compound  symmetry  case  theory  remark  result  measured
ZrReS2Te2  P-6m2  -  PBE+D3(BJ)  -  density 7.584 g/cm³; mean distance to the closest neighbouring atom 2.670 angstrom; a 3.359 angstrom; unit-cell parameter c 13.37 angstrom; average nearest-neighbor distance at the 6-coordinate Zr site 2.933 angstrom  -
AsPSiZn  R3m  -  DFT-PBE  -  density 3.939 g/cm³; mean distance to the closest neighbouring atom 2.353 angstrom; a 3.902 angstrom; unit-cell parameter c 19.12 angstrom; average nearest-neighbor distance at the 4-coordinate As site 2.360 angstrom  -
As<sub>8</sub>GaSb<sub>7</sub>  Pm  -  DFT (LDA)  -  density 6.612 g/cm³; mean distance to the closest neighbouring atom 2.677 angstrom; a 7.306 angstrom; unit-cell parameter b 3.998 angstrom; unit-cell parameter c 13.48 angstrom; cell angle beta (conventional cell) 104.0 °  -
LaNbS<sub>4</sub>  I-4m2  -  DFT-PBEsol  -  density 3.633 g/cm³; mean distance to the closest neighbouring atom 2.470 angstrom; a 5.034 angstrom; unit-cell parameter c 12.99 angstrom; average nearest-neighbor distance at the 6-coordinate La site 2.786 angstrom  -
ε-Fe<sub>3</sub>N  -  -  DFT-PBE  doubtful  density 7.374 g/cm³  density 7.36 g/cm³
MnWB2  Amm2  -  DFT-PBEsol  -  density 11.61 g/cm³; mean distance to the closest neighbouring atom 2.030 angstrom; a 3.003 angstrom; unit-cell parameter b 3.079 angstrom; unit-cell parameter c 8.054 angstrom; average nearest-neighbor distance at the 2-coordinate B site 1.819 angstrom  -
ordered In<sub>0.5</sub>Al<sub>0.5</sub>P<sub>0.5</sub>As<sub>0.5</sub>  P3m1  -  DFT-PBEsol  -  density 4.266 g/cm³; mean distance to the closest neighbouring atom 2.436 angstrom; a 4.078 angstrom; unit-cell parameter c 6.695 angstrom; average nearest-neighbor distance at the 4-coordinate Al site 2.454 angstrom  -
ordered GaP<sub>0.25</sub>As<sub>0.75</sub>  P-43m  -  DFT (r2SCAN)  -  density 5.028 g/cm³; mean distance to the closest neighbouring atom 2.408 angstrom; a 5.610 angstrom; average nearest-neighbor distance at the 4-coordinate Ga site 2.430 angstrom  -
CsCl-type RuZr  -  -  DFT-PBE  -  density 9.169 g/cm³; mean distance to the closest neighbouring atom 2.828 angstrom; a 3.266 angstrom; average nearest-neighbor distance at the 8-coordinate Zr site 2.828 angstrom  a = 3.25 Å (CsCl type)
Mg<sub>4</sub>N<sub>4</sub>V  P-43m  spins alternating (110) planes  DFT-PBEsol  -  density 3.113 g/cm³; mean distance to the closest neighbouring atom 2.043 angstrom  -
ordered In<sub>0.5</sub>Ga<sub>0.5</sub>Sb<sub>0.25</sub>As<sub>0.75</sub>  Pm  -  DFT-PBEsol  -  density 5.544 g/cm³; mean distance to the closest neighbouring atom 2.523 angstrom; a 6.935 angstrom; unit-cell parameter b 4.221 angstrom; unit-cell parameter c 7.322 angstrom; cell angle beta (conventional cell) 90.19 °  -
B1 CTi  -  -  DFT (LDA)  -  density 5.125 g/cm³; mean distance to the closest neighbouring atom 2.133 angstrom; a 4.265 angstrom; average nearest-neighbor distance at the 6-coordinate Ti site 2.133 angstrom  density 4.92 g/cm³ (cubic, theoretical), a = 4.326 Å